First-principles data

Q: What does DFT (PBEsol) give for Ca2ZrTiO6 [Fm-3m]?
A: The D_calc is 4.189 g/cm^3, the mean nearest-neighbour (NN) spacing is 2.116 Å, the lattice parameter along the a axis is 7.936 Å and the mean bond length between the Ca site and its 12 nearest neighbours is 2.806 Å.

Task: estimate the rev-vdW-DF2 result for SnPb3S4 [Pm].
Answer: D_calc 6.906 g/cm^3, mean nearest-neighbour (NN) spacing 2.906 Å, lattice parameter along the a axis 4.207 Å, b-axis length 4.187 Å, cell length c 11.86 Å and angle between the a and c axes of the conventional cell 90.02 deg